DFT results

formula & case & functional & remark & free energy rise between the two structures that determine the ωB97M-V barrier (25 °C) [kJ mol⁻¹] \\
\hline
HO$_{2}$⁻ attack on the Ta-N bond of TaO(OH)$_{2}$-NHTaO(OH)$_{2}$ in water, with the O-O bond of HO$_{2}$⁻ kept intact (cluster model of an oxidised Ta nitride surface) & 3 additional explicit waters, etchant concentration 1 mol/L, via initial coordination of the entering group to the metal & B3LYP-D4/C-PCM & this method missed its lab check; the metal has fewer neighbors than in many solids, so may react far more easily than its film; the metal may hold too few waters; ωB97M-V's barriers on metals are below measured ones; forms with a further bridge, which can be much lower, were left out & 62.8 \\
H$_{3}$PO$_{4}$/H$_{3}$O⁺-driven Si-O bond-breaking step of Si(OH)$_{2}$-O within the strained SiO$_{2}$ model ring Si(OH)$_{2}$O(SiH$_{2}$O)$_{2}$, in water & extra explicit H2O: 3, etchant: 1 mol/L, preassociated, mechanism: associative & B3LYP-D4/C-PCM & this method missed its lab check & 58.3 \\
reaction in which H$_{2}$O$_{2}$ in water oxidizes the silicon–tin bond of the SiGeSn model cluster SiF$_{3}$-SnH$_{3}$ & explicit solvation by 3 extra waters, 1 molar etchant, oxidation in more than one elementary step & B3LYP-D4/C-PCM & this method missed its lab check; a lower path may exist & 61.7 \\
silicon–carbon bond rupture by OH⁻ together with N(CH$_{3}$)$_{4}$⁺ in water for the Si(OH)F$_{2}$–CH$_{3}$ cluster representing a low-k organosilicate & extra explicit H2O: 3, etchant: 1 mol/L, preassociated, mechanism: associative & B3LYP-D4/C-PCM & this method missed its lab check & 154.0 \\
the aqueous cleavage of the Sn-O bond of Sn(OH)-OSnOH (a cluster model of SnO) by HF2⁻ & 3 further explicit waters, etchant at 1 mol/L, a path on which the metal first binds the new group & B3LYP-D4/C-PCM & this method missed its lab check; rough, as its top isn't a saddle; the metal has fewer neighbors than in many solids, so may react far more easily than its film; the metal may hold too few waters; ωB97M-V's barriers on metals are below measured ones; forms with a further bridge, which can be much lower, were left out & 26.6 \\
Si–H oxidation in SiH(SiH$_{3}$)F–H (Si cluster model) by H$_{2}$O$_{2}$(aq) & explicit solvation by 3 extra waters, 1 molar etchant, oxidation in more than one elementary step & B3LYP-D4/C-PCM & this method missed its lab check & 96.6 \\
aqueous-phase rupture of the Ge–O linkage in Ge(OH)$_{3}$-OSiH$_{3}$, a cluster mimicking the oxide on SiGe, by the OH⁻ anion & no explicit water beyond the model, etchant concentration 1 mol·L⁻¹, associative mechanism & B3LYP-D4/C-PCM & this method missed its lab check; with so few waters the barrier may be far off & 49.5 \\
acid hydrolysis of the Ge–O bond in Ge(OH)$_{3}$-OSiH$_{3}$ (a cluster model of SiGe oxide) with aqueous H$_{3}$O⁺ & no explicit water beyond the model, etchant concentration 1 mol·L⁻¹, associative mechanism & B3LYP-D4/C-PCM & this method missed its lab check; with so few waters the barrier may be far off & 63.0 \\
aqueous-phase B–O hydrolysis of the borosilicate glass model B(OH)$_{2}$–OSi(OH)$_{3}$ with H$_{3}$O⁺ as the acid & explicit solvation by 2 further H2O, 1 mol dm⁻³ etchant, by an associative mechanism & B3LYP-D4/C-PCM & this method missed its lab check; probably too high, as the hydronium must stay beside the bond & 61.6 \\
hydrolytic cleavage of the indium–nitrogen bond of the InN model compound InCl$_{2}$(H$_{2}$O)-NHIn(OH)$_{2}$(H$_{2}$O) by H2O in an aqueous medium & hydrolysis pathway, in pure water, 3 extra water molecules treated explicitly & B3LYP-D4/C-PCM & this method missed its lab check; the metal has fewer neighbors than in many solids, so may react far more easily than its film; the metal may hold too few waters; ωB97M-V's barriers on metals are below measured ones; forms with a further bridge, which can be much lower, were left out & 70.8 \\
H$_{3}$PO$_{4}$ attack on a GeH$_{2}$(OH)-SeGeH$_{3}$ cluster representing GeSe with Ge–Se bond rupture in aqueous medium & direct mechanism with no adduct intermediate, 3 additional explicit waters, etchant concentration 1 mol/L & B3LYP-D4/C-PCM & this method missed its lab check; rough, as its top isn't a saddle & 85.7 \\
H$_{3}$PO$_{4}$ attack on a Sn(OH)$_{2}$F-OSn(OH)$_{3}$ cluster representing SnO$_{2}$ with Sn–O bond rupture in aqueous medium & 3 additional explicit waters, etchant concentration 1 mol/L, via initial coordination of the entering group to the metal & B3LYP-D4/C-PCM & this method missed its lab check; rough, as its top isn't a saddle; the metal has fewer neighbors than in many solids, so may react far more easily than its film; the metal may hold too few waters; ωB97M-V's barriers on metals are below measured ones; forms with a further bridge, which can be much lower, were left out & 53.7 \\
the aqueous cleavage of the Si-N bond of SiF3-NHCH3 (a cluster model of SiCN) by HF2⁻ & 3 further explicit waters, etchant at 1 mol/L, associative path & B3LYP-D4/C-PCM & this method missed its lab check; ωB97M-V's Si-N barriers are far below those from measured etch rates & 68.1 \\
H$_{3}$O⁺-assisted hydrolysis of Zn(OH)(H$_{2}$O)$_{2}$–SeH (a cluster mimicking ZnSe) at the Zn–Se bond in water & 3 more waters included explicitly, 1 mol dm⁻³ etchant, proceeds by hydrolysis & B3LYP-D4/C-PCM & this method missed its lab check; the metal has fewer neighbors than in many solids, so may react far more easily than its film; the metal may hold too few waters; ωB97M-V's barriers on metals are below measured ones & 62.2 \\
H$_{3}$O⁺-assisted hydrolysis of MoO$_{2}$(OH)–OMoO$_{2}$OH (a cluster mimicking MoO$_{3}$) at the Mo–O bond in water & 1 extra explicit H2O, 1 M etchant, hydrolysis & B3LYP-D4/C-PCM & this method missed its lab check; rough, as its top isn't a saddle; the metal has fewer neighbors than in many solids, so may react far more easily than its film; the metal may hold too few waters; with so few waters the barrier may be far off; ωB97M-V's barriers on metals are below measured ones; forms with a further bridge, which can be much lower, were left out & 45.4 \\
the aqueous cleavage of the Ge-O bond of Ge(OH)3-OGe(OH)3 (a cluster model of GeO2) by HF2⁻ & 1 further explicit water, etchant at 1 mol/L, associative path & B3LYP-D4/C-PCM & this method missed its lab check; with so few waters the barrier may be far off & 31.2 \\
reaction of F⁻ with Si(OH)$_{3}$-CH$_{2}$F in water that breaks the Si-C bond (cluster model of an as-made or post-plasma low-k film) & explicit solvation by 3 further H2O, 1 mol dm⁻³ etchant, by an associative mechanism & B3LYP-D4/C-PCM & this method missed its lab check & 150.8 \\
HF-promoted Si–N hydrolysis of the silicon nitride model cluster Si(NHSiH$_{3}$)$_{2}$F-NHSiH$_{3}$ in water & explicit solvation by 3 further H2O, 1 mol dm⁻³ etchant, by an associative mechanism & B3LYP-D4/C-PCM & this method missed its lab check; another of the molecules may react from a side branch more easily; ωB97M-V's Si-N barriers are far below those from measured etch rates & 68.0 \\
aqueous-phase acidic hydrolysis of the silicon–nitrogen bond by H$_{3}$O⁺ in silicon nitride modeled as the SiF$_{3}$-NHSiH$_{3}$ cluster & explicit solvation by 4 further H2O, 1 mol dm⁻³ etchant, by an associative mechanism & B3LYP-D4/C-PCM & this method missed its lab check; probably too high, as the hydronium must stay beside the bond; ωB97M-V's Si-N barriers are far below those from measured etch rates & 40.2 \\
the aqueous cleavage of the Si-N bond of Si(OSiH3)2(NH2)-NHSiH3 (a cluster model of silicon oxynitride) by two HF & 3 further explicit waters, etchant at 1 mol/L, its parts already together, associative path & B3LYP-D4/C-PCM & this method missed its lab check; probably overstates the barrier, as another protonated group would leave first; rough, as its top isn't a saddle; ωB97M-V's Si-N barriers are far below those from measured etch rates & 3.1 \\
hydrolytic cleavage of the silicon–germanium bond of the SiGe model compound Si(GeH$_{3}$)(OH)$_{2}$-GeH$_{3}$ by H2O in an aqueous medium & no further explicit waters, etchant at 1 mol/L, direct path with no adduct & B3LYP-D4/C-PCM & this method missed its lab check; ωB97M-V's barriers for Ge and SiGe are far above those from measured etch rates & 139.2 \\
Si-O bond breaking by acid hydrolysis (H$_{3}$O⁺, aqueous) in the Si(CH$_{3}$)(OH)$_{2}$-OSiH$_{3}$ cluster model of a low-dielectric-constant organosilicate & no explicit water beyond the model, etchant concentration 1 mol·L⁻¹, associative mechanism & B3LYP-D4/C-PCM & this method missed its lab check; with so few waters the barrier may be far off & 76.7 \\
aqueous Ge–Ge bond scission in the Ge model cluster Ge(OH)$_{2}$F–GeH$_{3}$ by HF & explicit solvation by 3 further H2O, 1 mol dm⁻³ etchant, by an associative mechanism & B3LYP-D4/C-PCM & this method missed its lab check; ωB97M-V's barriers for Ge and SiGe are far above those from measured etch rates & 194.1 \\
aqueous-phase scission of the zirconium–oxygen bond in Zr(OH)$_{3}$-OZr(OH)$_{3}$ (a molecular model for ZrO$_{2}$) by the F⁻ ion & 4 additional explicit waters, etchant concentration 1 mol/L, via initial coordination of the entering group to the metal & B3LYP-D4/C-PCM & this method missed its lab check; the metal has fewer neighbors than in many solids, so may react far more easily than its film; the metal may hold too few waters; ωB97M-V's barriers on metals are below measured ones; forms with a further bridge, which can be much lower, were left out & 55.2 \\